{"formula": "Pb₂GaAlZn₄Ba₂", "sg": "Amm2, no. 38", "xc": "PET-MAD-S 1.6 (machine-learned potential)", "cell volume per atom [Å³ per atom]": 24.8}
{"formula": "In₂CdZnMg₂", "sg": "P-4m2, no. 115", "xc": "PET-OMat-S (machine-learned potential)", "maximum zone-centre phonon frequency ω_max of the modelled cell [cm-1]": 199.5}
{"formula": "AuRbH₃", "sg": "I4/mmm, no. 139", "xc": "PBEsol", "θD from elastic constants [K]": 180.9}
{"formula": "Sn₅Ge₂Si₃", "sg": "R3m, no. 160", "case": "at 2 GPa", "xc": "PBEsol", "cell volume per atom [Å³ per atom]": 26.6}